Crystal & Space group & Case & Theory & Remark & Result \\
\hline
Ga4AlP4Sb & Cm, monoclinic & (010) face, 5.9 Å film & HISS+SOC & - & electron affinity 4.77 eV \\
Cu2MnGeSe4 & I-42m & Co substituting for Cu, 1 in 8 & r²SCAN & doubtful: it includes the strain energy of another functional's geometry & substitution energy 0.85 eV \\
Ta3NbRu6 & Amm2 & - & MACE-MPA-0 (machine-learned potential) & - & polycrystalline transverse sound velocity 2.053 km/s; Debye temperature ΘD from the average sound velocity 274.5 K \\
LaRhAsO & P4/nmm, tetragonal & - & GGA-PBEsol & - & incompressibility 101 GPa \\
CaAg2TeSe4 & Imma, orthorhombic & (110) face, 11.3 Å film & HSE & - & calculated lowest direct bandgap 0.400 eV \\
ordered Pt3Si0.75Ge0.25 & Cm, monoclinic & - & MS-PBEl & - & density of electronic states g(E) within roughly 0.4 eV on either side of the Fermi level 0.352 states/eV per atom \\
TiAgAl2 & I-4m2, tetragonal & (100) face, 9.7 Å film & EAM (force field) & - & γ_surf 1.05 J/m^2 \\
PtCu6 & R-3m, rhombohedral & - & optB88-vdW & doubtful: it includes the strain energy of another functional's geometry & heat of formation -0.01 eV/atom \\
SrMgPt2Zn & I-4m2 & - & optB88-vdW & - & density of electronic states g(E) within roughly 0.4 eV on either side of the Fermi level 0.352 states/eV per atom \\
FeOs3In12 & Amm2, orthorhombic & - & HSE & - & calculated band gap Eg 0.75 eV \\
CaMg2Ir & Cmcm & (100) surface, 10.6 Å film & HSE & doubtful & density of electronic states g(E) within roughly 0.2 eV on either side of the Fermi level 0.427 states/eV per atom \\
TiV2Ru & F-43m, cubic & - & GGA-PBEsol & - & average volume per atom 13.5 Å³ per atom \\
Li4SrAs2 & R-3m, rhombohedral & - & HSE & - & average volume per atom 19.1 Å³ per atom \\
Mn2Cr3GaS8 & R-3m & neutral Cr-on-Mn antisite, 28-atom cell & TM & - & cell spin magnetic moment 1.001 μ_B; highest spin moment of any atom 4.049 μ_B \\
Au2Ag7 & P-62m, hexagonal & Pt incorporated on the Ag sublattice (11-fold site), 1 in 21 & HSEsol & - & density of electronic states g(E) within roughly 0.4 eV on either side of the Fermi level 0.245 states/eV per atom \\
WRh & Pmma, orthorhombic & (100) face, 6.6 Å film & r²SCAN & - & γ_surf 2.74 J/m^2 \\